Simulation summary

Within HSE06 on r2SCAN geometries, GaN (P63mc) with Si on 2.78% of the N sites (1.2×10²¹ cm⁻³) (periodic array of neutral dopants, at the undoped r2SCAN lattice, no spin-orbit coupling) (remark: not checked against measurements; the valence band edge is ill-defined) is found to have a theoretical mean energy of the lowest majority-spin impurity band in the gap (above the valence band edge) of 0.36 eV, a theoretical bottom of the lowest majority-spin impurity band in the gap (above the valence band edge) of 0.27 eV, a theoretical top of the lowest majority-spin impurity band in the gap (above the valence band edge) of 0.71 eV, a degree of filling of the lowest majority-spin impurity band in the forbidden gap of 100 %, a share on Si of the lowest majority-spin impurity band in the gap of 24 % and a share on Si's neighbors of the lowest majority-spin impurity band in the gap of 30 %. cubic SiC (3C, F-43m) doped with 7.6×10²⁰ cm⁻³ Al (1.56% of the C sites) (periodic dopants in the neutral charge state, lattice vectors of the r2SCAN-relaxed undoped host, spin-orbit effects omitted) was studied in TASK on r2SCAN geometries (remark: not checked against measurements), where its theoretical mean energy of the lowest majority-spin impurity band in the gap (above the valence band edge) equals 0.91 eV, its theoretical bottom of the lowest majority-spin impurity band in the gap (above the valence band edge) equals 0.74 eV, its theoretical top of the lowest majority-spin impurity band in the gap (above the valence band edge) equals 1.37 eV, its degree of filling of the lowest majority-spin impurity band in the forbidden gap equals 100 %, its share on Al of the lowest majority-spin impurity band in the gap equals 20 % and its share on Al's neighbors of the lowest majority-spin impurity band in the gap equals 31 %.